When the reaction O-H* + MoO2Cl2 → O-MoO2Cl* + HCl at a full inhibitor layer of aniline (bound by aniline + NH2* → C6H6N* + NH3; 3.8 per nm²), less one molecule per cell, on aminated monoclinic HfO2(001), with 3.8 bridging NH2 and 3.8 bridging OH per nm² (1.06 nm² cell, gas at 10 Pa) is calculated with transition-state theory on r2SCAN+rVV10 (remark: not checked against measurements; from a constrained structure, not a true saddle; the slab has a lower form; the true top may be higher; with estimated vibrations), the common logarithm of the net per-site reaction rate in s⁻¹ at 250 °C, competition from other reactions ignored is -0.4, the common logarithm of the net per-site reaction rate in s⁻¹ at 400 °C, competition from other reactions ignored is 0.1 and the common logarithm of the net per-site reaction rate in s⁻¹ at 550 °C, competition from other reactions ignored is 0.0. When the reaction NiCp2 → Ni(C5H5)* + C5H5* (NiCp2 = bis(cyclopentadienyl)nickel) at a full inhibitor layer of butanethiol (bound by BuSH → C4H9S* + ½ H2; 5.6 per nm²), less one molecule per cell, on pristine TiN(100) (1.78 nm² supercell, gas pressure 10 Pa) is calculated with transition-state theory on rev-vdW-DF2//r2SCAN+rVV10 (remark: not checked against measurements; from a constrained structure, not a true saddle; the final products' energy is unknown; the inhibitors move aside, over an unknown barrier; the reference layer relaxed to a lower form; with estimated vibrations), the common logarithm of the net per-site reaction rate in s⁻¹ at 150 °C, competition from other reactions ignored is -47.6, the common logarithm of the net per-site reaction rate in s⁻¹ at 250 °C, competition from other reactions ignored is -38.5 and the common logarithm of the net per-site reaction rate in s⁻¹ at 350 °C, competition from other reactions ignored is -32.2. We ran transition-state theory on optB88-vdW//r2SCAN+rVV10 on the reaction [C6H12BO2]* + MoCl5 → Cl* + [C6H12BO2]MoCl4* at a full inhibitor layer of pinacolborane (bound by HBpin → BC6H12O2* + ½ H2; 2.7 per nm²) on bare (110) face of tungsten (1.48 nm² supercell, gas pressure 10 Pa) (remark: not checked against measurements; each molecule is taken to wait as the bound ion; from a constrained structure, not a true saddle; other bonds change too; the adsorbed precursor is ionized, so this holds only at about one per cell; the top may be a constrained point on the way into the layer; the top may be too high; with estimated vibrations) and found that its common logarithm of the net per-site reaction rate in s⁻¹ at 250 °C, competition from other reactions ignored is -11.1, its common logarithm of the net per-site reaction rate in s⁻¹ at 400 °C, competition from other reactions ignored is -6.0 and its common logarithm of the net per-site reaction rate in s⁻¹ at 550 °C, competition from other reactions ignored is -3.8. We ran transition-state theory on rev-vdW-DF2//r2SCAN+rVV10 on the reaction Mo(MeCp)(CO)2(NO) → Mo(MeCp)(CO)(NO)* + CO (Mo(MeCp)(CO)2(NO) = dicarbonyl(methylcyclopentadienyl)(nitrosyl)molybdenum) at a full inhibitor layer of bis(dimethylamino)dimethylsilane (bound by SiMe2(NMe2)2 + H* → SiC4H12N* + C2H7N; 2.1 per nm²) on amorphous SiO2 with 4.1 OH per nm² (1.45 nm² cell, gas at 10 Pa) (remark: not checked against measurements; an unconfirmed saddle; one patch of a glass that a learned potential made; the separated products may be too high; the slab has a lower form; with estimated vibrations) and found that its common logarithm of the net per-site reaction rate in s⁻¹ at 150 °C, competition from other reactions ignored is -22.3, its common logarithm of the net per-site reaction rate in s⁻¹ at 250 °C, competition from other reactions ignored is -18.4 and its common logarithm of the net per-site reaction rate in s⁻¹ at 350 °C, competition from other reactions ignored is -15.8.